{"compound": "Gd₀.₅Ho₀.₅TaO₄", "space_group": "No. 13", "system": "randomly substituted solid solution", "method": "r2SCAN", "mean abs. μ_spin in Gd spheres (excl. Ho 4f moments) [Bohr magnetons]": 6.87}